Ca4TeSeF4 (No. 65) (+3% biaxial strain parallel to (001), zero out-of-plane strain) was studied in PET-OMAD-S (machine-learned potential), where its lowest ω_opt(Γ) (< 0 if imaginary) equals -55.99 1/cm.
Within hybrid DFT (HSE06), ordered Sn0.5Ge1.5C (No. 156) is found to have a Debye temperature ΘD from the average sound velocity of 449.0 K.
CdAl4P4S (No. 160) was studied in DFT-PBEsol, where its electron effective mass equals 0.35 m_e.
Ni2CoIn3 (No. 65) (at the lattice parameters of Ni2AuIn3) was studied in optB88-vdW, where its total magnetic moment per atom equals 0.09 μB per atom.
Ga2SSe2 (No. 9) was studied in PET-OMAD-S+D3(BJ) (machine-learned potential) (remark: without LO-TO splitting), where its maximum zone-center phonon frequency (no LO-TO splitting) equals 383 1/cm.
CuMg3Zn2 (No. 38) (at the lattice parameters of AgMg3Zn2) was studied in hybrid DFT (HSE06), where its density of states within about 0.2 eV of the Fermi energy equals 0.234 states/eV per atom.
Li4Co (No. 87) was studied in DFT (r2SCAN), where its E_form equals 0.21 eV atom⁻¹.
Within hybrid DFT (HSE06), MoZrTa2Si2 (No. 42) is found to have a density of states within about 0.2 eV of the Fermi energy of 0.439 states/eV per atom.
HfSn2Te6 (P-3m1) (-1% biaxial strain in the (0001) plane) was studied in DFT (LDA), where its density of states within about 0.2 eV of the Fermi energy equals 0.381 states/eV per atom.
Within DFT (r2SCAN), RbPbIrH6 (P3m1) is found to have a hole effective mass (harmonic mean over directions) of 2.167 m_e.
Within PET-MAD-S 1.6 (machine-learned potential), CuGa2AsTe2 (No. 119) is found to have a bulk modulus of 54 GPa.
WRu5 (P-62m) was studied in DFT (r2SCAN), where its volume per atom equals 13.9 Å3/atom.
Within LAK, LaMg (No. 63) (remark: doubtful: it includes the strain energy of another functional's geometry) is found to have an E_form of 0.04 eV atom⁻¹. In the lab, LaMg (Pm-3m) shows a formation enthalpy of -17.991 kJ/mol (298 K).
Within DFT (LDA), BaNi3Ag2 (No. 191) is found to have a density of states within about 0.2 eV of the Fermi energy of 0.974 states/eV per atom.
Within DFT (r2SCAN), CdCo3Al2 (No. 123) is found to have a density of states within about 0.2 eV of the Fermi energy of 0.392 states/eV per atom, a directionally averaged bare plasma frequency of 3.853 eV, an in-plane Drude plasma frequency of 4.118 eV, a free-carrier plasma energy in the c direction of 3.257 eV, an orientation-averaged ρλ product of 15.26 10⁻¹⁶ Ω m² and a product of resistivity and electron mean free path in the ab plane of 13.08 10⁻¹⁶ Ω m².
Within DFT (LDA), ordered Sn0.25Si0.375Ge0.375 (No. 6) (-1% [001] uniaxial strain) is found to have a volume per atom of 23.9 Å3/atom.